{"formula": "Rb₂PtH₆", "sg": "Fm-3m", "case": "point defect Cs_Rb, 1 out of 16", "xc": "HSE06 hybrid DFT", "substitutional energy [eV]": 0.06}